Calculated properties

| formula | system | theory | remark | result |
|---|---|---|---|---|
| bare TiN(100) | bis(cyclopentadienyl)nickel adsorbed on a full inhibitor layer of butanethiol (bound by BuSH → C4H9S* + ½ H2; 5.6 per nm²), less one molecule per cell,, 1.78 nm² cell | transition-state theory on optB88-vdW//r2SCAN+rVV10 | not checked against measurements; the reference layer relaxed to a lower form; with estimated vibrations | log10 of the rate constant of molecular desorption in s⁻¹ (150 °C) 10.3; log10 of the rate constant of molecular desorption in s⁻¹ (250 °C) 11.5; log10 of the rate constant of molecular desorption in s⁻¹ (350 °C) 12.3 |
| chlorinated monoclinic HfO2(-111) surface with 2.3 terminal and 6.9 bridging Cl atoms per nm² | reaction Cl* + aniline → NHPh* + HCl, 1.31 nm² cell, gas at 10 Pa | transition-state theory on r2SCAN+rVV10 | this method missed its lab check on sticking probabilities; a lower path may exist; includes the strain of a crowded layer; the saddle may be that of another motion | Arrhenius activation energy of the reaction from the adsorbed state (250 °C) 1.50 eV; log10 of the prefactor of the reaction from the adsorbed state in s⁻¹ (250 °C) 11.3; log10 of the rate constant of the reaction from the adsorbed state in s⁻¹ (250 °C) -3.1; log10 of the reverse rate constant in s⁻¹ (250 °C) 7.6; log10 of the reaction probability per collision (250 °C) -15.0 |